Al_Co at the Σ11 (113)[1-10] symmetric tilt grain boundary in CaF2-type CoSi2, substitutional at the most compressed Co site, one solute per 0.94 nm² by r2SCAN meta-GGA (remark: not checked against measurements; the solute relaxes over 1 Å off that site) => solute segregation energy, referenced to a substitutional site in bulk CoSi2 (negative values favour segregation) 0.71 eV